Q: What does LAK on r2SCAN geometries give for an O atom (bonded to 2 In and 1 Ga; 3.52 Å from the defect) at an O vacancy holding one H (charge -1; as H on metal; the missing O was bonded to 1 In and 2 Ga; nearest metals Ga at 1.8 Å, Ga at 2.0 Å, In at 2.5 Å, Zn at 3.3 Å and Ga at 3.4 Å) in amorphous In-Ga-Zn-O (In:Ga:Zn = 1:4:1) (remark: such values missed their lab check; a learned potential made the glass; it may ionize in a larger cell; metals trap two of the electrons, and in HSE06 such forms are almost never as stable as charge +1)?
A: The quadrupole coupling C_Q of ¹⁷O is 4.58 MHz.

Q: What does DFT-r2SCAN give for an O atom (bonded to 3 In and 1 Ga; 2.91 Å from the defect) at an O vacancy holding one H (charge -1; as H on metal; the missing O was bonded to 2 In and 1 Ga; nearest metals Ga at 1.5 Å, In at 2.0 Å, In at 2.6 Å, In at 3.2 Å and Ga at 3.2 Å) in amorphous In-Ga oxide (In:Ga = 2:1) (remark: such values missed their lab check; a learned potential made the glass; it may ionize in a larger cell; metals trap two of the electrons, and in HSE06 such forms are almost never as stable as charge +1)?
A: The quadrupole coupling C_Q of ¹⁷O is 2.29 MHz and the field-gradient asymmetry η is 0.43.

Task: estimate the HSE06 on r2SCAN geometries result for an O atom (bonded to 2 Ga and 1 Zn; 3.19 Å from the defect) at interstitial H (charge +1; as a hydroxyl; nearest metals Zn at 2.3 Å, Ga at 2.6 Å, Ga at 2.6 Å, Zn at 2.6 Å and Zn at 2.7 Å) in gallium zinc oxide (amorphous, 1 Ga per 1 Zn) (remark: such values missed their lab check; a learned potential made the glass).
Answer: quadrupole coupling C_Q of ¹⁷O 6.40 MHz

Q: What does DFT-r2SCAN give for an O atom (bonded to 3 In and 1 Ga at 1.94 to 2.31 Å) in amorphous In-Ga-Zn-O (In:Ga:Zn = 3:2:1) (pristine structure from quench run 4) (remark: such values missed their lab check; a learned potential made the glass; the sign means little, as η is near 1)?
A: The quadrupole coupling C_Q of ¹⁷O is 1.51 MHz and the field-gradient asymmetry η is 0.95.

Q: What does DFT-r2SCAN give for an O atom (bonded to 3 Ga at 1.82 to 2.04 Å) in indium gallium oxide (amorphous, 1 In per 2 Ga) (pristine structure from quench run 3) (remark: such values missed their lab check; a learned potential made the glass)?
A: The quadrupole coupling C_Q of ¹⁷O is 5.24 MHz and the field-gradient asymmetry η is 0.59.

Q: What does DFT-r2SCAN give for an O atom (bonded to 3 In and 1 Zn; 2.96 Å from the defect) at interstitial H (charge +1; as a hydroxyl; nearest metals Zn at 2.3 Å, Ga at 2.5 Å, In at 2.6 Å, In at 3.4 Å and In at 3.4 Å) in amorphous In-Ga-Zn-O (In:Ga:Zn = 4:1:1) (remark: such values missed their lab check; a learned potential made the glass; includes a lasting rearrangement of the glass)?
A: The quadrupole coupling C_Q of ¹⁷O is 3.30 MHz and the field-gradient asymmetry η is 0.89.

Q: What does LAK on r2SCAN geometries give for an O atom (bonded to 3 Ga; 2.79 Å from the defect) at interstitial H (charge -1; as a hydroxyl; nearest metals Ga at 2.6 Å, Ga at 2.6 Å, Ga at 2.7 Å, Ga at 2.8 Å and Ga at 3.0 Å) in indium gallium oxide (amorphous, 1 In per 5 Ga) (remark: such values missed their lab check; a learned potential made the glass; metals trap two of the electrons, and in HSE06 such forms are almost never as stable as charge +1; includes a lasting rearrangement of the glass)?
A: The quadrupole coupling C_Q of ¹⁷O is 5.71 MHz.

Q: What does LAK on r2SCAN geometries give for an O atom (bonded to 1 Ga and 2 Zn; 3.81 Å from the defect) at an O vacancy (charge +2; the missing O was bonded to 1 Ga and 2 Zn; nearest metals Zn at 1.8 Å, Ga at 1.9 Å, Zn at 2.2 Å, Ga at 3.1 Å and Zn at 3.4 Å) in gallium zinc oxide (amorphous, 1 Ga per 2 Zn) (remark: such values missed their lab check; a learned potential made the glass; includes a lasting rearrangement of the glass)?
A: The quadrupole coupling C_Q of ¹⁷O is 4.43 MHz.

Q: What does HSE06 on r2SCAN geometries give for an O atom (bonded to 2 Ga and 1 Zn; 2.60 Å from the defect) at an O vacancy holding two H (charge 0; as two H on metals; the missing O was bonded to 2 Ga and 1 Zn; nearest metals Ga at 1.7 Å, Ga at 1.9 Å, Zn at 2.0 Å, Ga at 3.0 Å and Ga at 3.2 Å) in gallium zinc oxide (amorphous, 5 Ga per 1 Zn) (remark: such values missed their lab check; a learned potential made the glass)?
A: The quadrupole coupling C_Q of ¹⁷O is 4.73 MHz.

Q: What does DFT-r2SCAN give for an O atom (bonded to 1 In and 3 Zn; 3.26 Å from the defect) at an O vacancy with one H 3.7 Å away (charge -1; as H on metal; the missing O was bonded to 1 In and 2 Zn; the metals nearest to the vacant site are Zn at 1.7 Å, In at 1.8 Å, Zn at 1.8 Å, Zn at 3.0 Å and In at 3.4 Å) in indium zinc oxide (amorphous, 2 In per 1 Zn) (remark: such values missed their lab check; a learned potential made the glass; it may ionize in a larger cell; metals trap two of the electrons, and in HSE06 such forms are almost never as stable as charge +1)?
A: The quadrupole coupling C_Q of ¹⁷O is -2.74 MHz and the field-gradient asymmetry η is 0.32.

Q: What does HSE06 on r2SCAN geometries give for an O atom (bonded to 1 In and 2 Ga; 2.58 Å from the defect) at interstitial H (charge -1; as H on metal; nearest metals Ga at 1.7 Å, Ga at 2.0 Å, In at 3.1 Å, In at 3.1 Å and In at 3.3 Å) in indium gallium oxide (amorphous, 1 In per 1 Ga) (remark: such values missed their lab check; a learned potential made the glass; usually not the lowest form at this charge)?
A: The quadrupole coupling C_Q of ¹⁷O is 5.46 MHz.

Task: estimate the DFT-r2SCAN result for an O atom (bonded to 2 In, 1 Ga and 1 Zn at 1.97 to 2.21 Å) in amorphous In-Ga-Zn-O (In:Ga:Zn = 2:3:1) (pristine structure from quench run 3) (remark: such values missed their lab check; a learned potential made the glass; the sign means little, as η is near 1).
Answer: quadrupole coupling C_Q of ¹⁷O -1.83 MHz and field-gradient asymmetry η 0.92